Calculated properties

## Rh adatom on P-precovered Rh(111) (6.0 P/nm²), 1.01 nm² cell
rev-vdW-DF2 results
remark: the surface itself rearranges
shortest bond from adsorbate Rh to surface P: 2.32 Å
shortest bond from adsorbate Rh to surface Rh: 2.67 Å